[HSE] Ca1 Mg1 Pd1 [Pnma]: theoretical band gap = 0.00 eV
[GGA-PBEsol] Cl3 Ge1 K1 [P-1], neutral V_{Cl} center (2-fold site), 30-atom cell, chemical potentials of the pure elements: formation energy = 2.95 eV